First-principles data

one-shot HSE06 on r2SCAN+rVV10 orbitals and geometries run on substrate-free Hf0.5Zr0.5O2 film with a thickness of 6 cation layers, cut parallel to the (001) plane of the polar Pca21 crystal, c-axis polarization, Hf and Zr occupying alternate planes, 1×2 lateral cell, adsorbed OH⁻ on the positive face and H⁺ on the negative face, each at a coverage of 3 per 53 Å² (remark: not checked against measurements; sensitive to the arrangement of H; the k-mesh can miss a band edge) finished: surface ionization energy at the positive end of the polarization = 7.89 eV, IE of the P⁻ face = 7.24 eV, electron affinity E_vac − EC on the side with positive bound polarization charge = 2.34 eV, P− surface electron affinity = 1.68 eV, computed VBM–CBM gap (counting any surface states) = 5.5 eV
one-shot HSE06 on r2SCAN+rVV10 orbitals and geometries run on m-HfO2 (111) slab in vacuum (P21/c, 5 cation layers), surface loading of 1 H2O for every 49 Å² of each face (remark: this method missed its lab check; sensitive to the arrangement of H; the k-mesh can miss a band edge) finished: IP (bulk VBM, average of both sides) = 7.86 eV
r2SCAN+rVV10 run on m-ZrO2 (-101) slab in vacuum (P21/c, 8 cation layers), surface loading of 3 HF for every 35 Å² of each face (remark: not checked against measurements; sensitive to the arrangement of H; the k-mesh can miss a band edge) finished: energy from the valence band maximum to the vacuum level (average of both surfaces) = 8.02 eV, electron affinity averaged over both surfaces = 3.69 eV, computed VBM–CBM gap (counting any surface states) = 4.3 eV